DFT results

Within DFT (PBEsol), PdAl₄Si in P4/mmm, #123 is found to have a bulk modulus of 98 GPa.
Mg6S5Te in Cm was studied in vdW-DF (remark: doubtful: it includes the strain energy of another functional's geometry), where its formation energy equals -1.52 eV/atom.